{"formula": "trigonal CaAs₂O₆", "sg": "P3̄1m", "case": "Si at the As position (SiAs), 1/6 substitution", "xc": "r2SCAN", "net spin moment of the cell [μB]": 0.999, "largest spin moment on one atom [μB]": 0.118}
{"formula": "hexagonal Ti₃Se₄", "sg": "P6₃/m", "case": "S at the Se position (SSe) (4-fold site), 1/16 substitution", "xc": "BLYP", "remark": "doubtful: it includes the strain energy of another functional's geometry", "substitution energy [eV]": -0.48}